Crystal  Space group  Case  Theory  Remark  Result
gas-phase dissociation CuCp(CNMe) → Cu(CNMe) + Cp  -  CNMe: methyl isocyanide  B2GP-PLYP-D3(BJ)//ωB97X-D3(BJ)  not checked against measurements  bond dissociation energy at 0 K 3.95 eV
RhSi  Pnma  H migration by the interstitial mechanism, no tunneling, direction unspecified  r²SCAN + harmonic transition-state theory  not checked against measurements  deuterium-to-hydrogen diffusivity ratio at 100 °C 0.99; deuterium-to-hydrogen diffusivity ratio at 400 °C 0.76; deuterium-to-hydrogen diffusivity ratio at 800 °C 0.73
alpha-Al2O3  -  H(i)–Ga(Al) complex, charge +1, C1 symmetry, local vibrational mode: the highest of 3, mainly a stretch of O-H  r²SCAN  rough, as the stretch pulls hard on its neighbours  vibrational frequency in the harmonic approximation 3191 cm⁻¹; wavenumber ν̃ in the harmonic approximation for ²H on the defect's H site 2323 cm⁻¹; ω_harm (¹⁶O→¹⁸O, one O at 0.99 Å from defect H) 3181 cm⁻¹
gas-phase reaction InMe2(O2CH) → InHMe2 + CO2  -  -  r²SCAN-D4//PBE0-D3(BJ)  not checked against measurements  ΔrH(298 K) 115.4 kJ/mol
gaseous MoH3  -  name: molybdenum trihydride  ωB97X-D3(BJ)  -  Mo–H distance (center to ligand) 1.698 angstrom; H–Mo–H angle 108 deg
beta-SiC  -  Mn(i), in the lowest form on its migration path  r²SCAN  not checked against measurements  principal value of the isotropic elastic dipole tensor, P, for q = +2 and E_F = E_VBM (positive = expansive) 17.4 eV
isolated neutral Be–Pd atom pair  -  lowest electronic state found, classical scattering by the repulsive part of the potential, by centre-of-mass energy  scalar-relativistic CCSD(T)  not checked against measurements  momentum transfer cross-section σ_mt at a collision energy of 100 eV 2.20 Å²; momentum transfer cross-section σ_mt at a collision energy of 300 eV 1.22 Å²; momentum transfer cross-section σ_mt at a collision energy of 1000 eV 0.544 Å²; momentum transfer cross-section σ_mt at a collision energy of 3000 eV 0.230 Å²
fcc Rh bicrystal boundary of asymmetric tilt type, 33.3° about [111], plane pair (-1 7 -6)/(-2 3 -1)  -  -  GGA-PBEsol  not checked against measurements  grain boundary energy 1.81 J/m2